Calculated properties

- HfTi$_{4}$C$_{5}$ [R$\bar{3}$m, rhombohedral], neutral C monovacancy ($\mathrm{V_{C}}$) (site 1 of 3), 40-atom simulation cell: DFT-HSE06 density of states within about 0.4 eV of the Fermi level 0.134 states/eV per atom
- Nb$_{2}$W$_{5}$C$_{7}$ [P$\bar{6}$m2, hexagonal]: DFT-PBEsol density of states within about 0.4 eV of the Fermi level 0.349 states/eV per atom
- HfFeB$_{4}$ [Cmmm, orthorhombic]: DFT-r2SCAN density of states within about 0.4 eV of the Fermi level 0.308 states/eV per atom
- MgLa$_{3}$O [Pm$\bar{3}$m, cubic], neutral Mg monovacancy ($\mathrm{V_{Mg}}$), 40-atom simulation cell: DFT-HSE06 density of states within about 0.4 eV of the Fermi level 0.749 states/eV per atom